First-principles data

ωB97M-V without VV10//ωB97X-D3(BJ) run on gaseous ZnMeCl, name: chloro(methyl)zinc finished: dipole moment = 2.52 D
scalar-relativistic r2SCAN run on isolated system of one neutral beryllium atom and one neutral lanthanum atom, μ < 0 if La is δ−, lowest-energy electronic solution found finished: dipole moment at a separation of 0.9 Å = 2.13 D, dipole moment at a separation of 1 Å = 2.89 D, dipole moment at a separation of 1.1 Å = 3.59 D, dipole moment at a separation of 1.2 Å = 4.20 D, dipole moment at a separation of 1.3 Å = 4.70 D, dipole moment at a separation of 1.4 Å = 5.10 D
PBE0-D3(BJ) run on gaseous SbMe2(hmds), hmds: bis(trimethylsilyl)amido finished: dipole moment = 0.76 D, highest occupied molecular orbital (HOMO) energy = -6.45 eV, computed ε_LUMO − ε_HOMO = 6.15 eV, zero-point vibrational energy = 792.7 kJ/mol, entropy at 298 K and standard pressure = 632 J/(mol K), harmonic frequency of the mode with the highest IR intensity = 949 1/cm
ωB97M-V without VV10//ωB97X-D3(BJ) run on gaseous IrMe3, name: trimethyliridium finished: dipole moment = 0.20 D
ωB97M-V without VV10//ωB97X-D3(BJ) run on gaseous SbOBr2, name: dibromooxoantimony finished: dipole moment = 2.40 D
scalar-relativistic r2SCAN run on an isolated pair of neutral Al and Kr atoms, lowest electronic state found, positive if the Kr end is positive finished: dipole moment at a separation of 1.1 Å = 5.34 D, dipole moment at a separation of 1.2 Å = 5.44 D, dipole moment at a separation of 1.3 Å = 5.51 D, dipole moment at a separation of 1.4 Å = 5.54 D, dipole moment at a separation of 1.5 Å = 5.54 D, dipole moment at a separation of 1.6 Å = 5.48 D
scalar-relativistic r2SCAN run on isolated system of one neutral molybdenum atom and one neutral bismuth atom, μ < 0 if Bi is δ−, lowest-energy electronic solution found finished: dipole moment at a separation of 0.9 Å = 0.13 D, dipole moment at a separation of 1 Å = 0.03 D, dipole moment at a separation of 1.1 Å = -0.04 D, dipole moment at a separation of 1.2 Å = 0.03 D, dipole moment at a separation of 1.3 Å = 0.00 D, dipole moment at a separation of 1.4 Å = -0.11 D
ωB97X-D3(BJ) run on gaseous In(SiCl3)Cl2 finished: dipole moment = 2.19 D
PBE0-D3(BJ) run on gaseous AsMe2(NH2) finished: dipole moment = 1.44 D, highest occupied molecular orbital (HOMO) energy = -6.79 eV, computed ε_LUMO − ε_HOMO = 6.55 eV, zero-point vibrational energy = 262.0 kJ/mol, entropy at 298 K and standard pressure = 346 J/(mol K), harmonic frequency of the mode with the highest IR intensity = 582 1/cm
PBE0-D3(BJ) run on gaseous YCp3 finished: dipole moment = 0.00 D, highest occupied molecular orbital (HOMO) energy = -5.59 eV, computed ε_LUMO − ε_HOMO = 4.24 eV, zero-point vibrational energy = 661.1 kJ/mol, entropy at 298 K and standard pressure = 484 J/(mol K), harmonic frequency of the mode with the highest IR intensity = 793 1/cm
PBE0-D3(BJ) run on gaseous Hf(MeCp)(OMe)3 finished: dipole moment = 1.28 D, highest occupied molecular orbital (HOMO) energy = -6.66 eV, computed ε_LUMO − ε_HOMO = 6.44 eV, zero-point vibrational energy = 619.2 kJ/mol, entropy at 298 K and standard pressure = 580 J/(mol K), harmonic frequency of the mode with the highest IR intensity = 1221 1/cm
ωB97X-D3(BJ) run on gaseous NbCl4I finished: dipole moment = 0.60 D
scalar-relativistic r2SCAN run on an isolated pair of neutral O and Zn atoms, lowest electronic state found, positive if the Zn end is positive finished: dipole moment at a separation of 0.125 Å = -2.34 D, dipole moment at a separation of 0.15 Å = -1.78 D, dipole moment at a separation of 0.2 Å = -0.75 D, dipole moment at a separation of 0.25 Å = 0.20 D, dipole moment at a separation of 0.3 Å = 1.31 D, dipole moment at a separation of 0.35 Å = 0.62 D
PBE0-D3(BJ) run on gaseous TiCl4(thf), thf: tetrahydrofuran finished: dipole moment = 6.11 D, highest occupied molecular orbital (HOMO) energy = -8.53 eV, computed ε_LUMO − ε_HOMO = 5.27 eV, zero-point vibrational energy = 329.2 kJ/mol, entropy at 298 K and standard pressure = 487 J/(mol K), harmonic frequency of the mode with the highest IR intensity = 435 1/cm
PBE0-D3(BJ) run on gaseous TeHEt finished: dipole moment = 1.43 D, highest occupied molecular orbital (HOMO) energy = -6.07 eV, computed ε_LUMO − ε_HOMO = 5.31 eV, zero-point vibrational energy = 188.6 kJ/mol, entropy at 298 K and standard pressure = 315 J/(mol K), harmonic frequency of the mode with the highest IR intensity = 2144 1/cm
ωB97M-V without VV10//ωB97X-D3(BJ) run on gaseous WHCl4, name: tetrachlorohydridotungsten finished: dipole moment = 1.13 D
rev-vdW-DF2 run on gaseous Ni(C13H15)2 (C13H15 has SMILES CC(C)(C)[c-]1ccc2ccccc21), from the crystal with space group P-1, 2 formula units per primitive cell finished: dipole moment = 0.00 D, d_avg(Ni–C) = 2.046 Å
PBE0-D3(BJ) run on gaseous Ga(allyl)Cl2 finished: dipole moment = 2.72 D, highest occupied molecular orbital (HOMO) energy = -7.47 eV, computed ε_LUMO − ε_HOMO = 6.08 eV, zero-point vibrational energy = 191.0 kJ/mol, entropy at 298 K and standard pressure = 401 J/(mol K), harmonic frequency of the mode with the highest IR intensity = 430 1/cm
scalar-relativistic r2SCAN run on an isolated pair of neutral Mo and Pt atoms, lowest electronic state found, positive if the Pt end is positive finished: dipole moment at a separation of 1.4 Å = 0.67 D, dipole moment at a separation of 1.5 Å = 0.58 D, dipole moment at a separation of 1.6 Å = 0.44 D, dipole moment at a separation of 1.8 Å = -0.96 D, dipole moment at a separation of 2 Å = -1.73 D, dipole moment at a separation of 2.2 Å = -2.62 D
scalar-relativistic r2SCAN run on isolated system of one neutral helium atom and one neutral hafnium atom, μ < 0 if Hf is δ−, lowest-energy electronic solution found finished: dipole moment at a separation of 2.4 Å = -0.83 D, dipole moment at a separation of 2.6 Å = -0.66 D, dipole moment at a separation of 2.8 Å = -0.50 D, dipole moment at a separation of 3 Å = -0.64 D, dipole moment at a separation of 3.25 Å = -0.43 D
ωB97M-V without VV10//ωB97X-D3(BJ) run on gaseous CuH(hfac), name: (hexafluoroacetylacetonato)hydridocopper finished: dipole moment = 0.87 D
ωB97X-D3(BJ) run on gaseous SiCl3OC(CH3)(CHC(CH3)(O)) finished: dipole moment = 8.16 D
PBE0-D3(BJ) run on gaseous SiPhCl3 finished: dipole moment = 2.72 D, highest occupied molecular orbital (HOMO) energy = -7.82 eV, computed ε_LUMO − ε_HOMO = 6.51 eV, zero-point vibrational energy = 254.9 kJ/mol, entropy at 298 K and standard pressure = 428 J/(mol K), harmonic frequency of the mode with the highest IR intensity = 600 1/cm
PBE0-D3(BJ) run on gaseous Si(allyl)F3 finished: dipole moment = 2.24 D, highest occupied molecular orbital (HOMO) energy = -7.76 eV, computed ε_LUMO − ε_HOMO = 7.41 eV, zero-point vibrational energy = 210.6 kJ/mol, entropy at 298 K and standard pressure = 376 J/(mol K), harmonic frequency of the mode with the highest IR intensity = 971 1/cm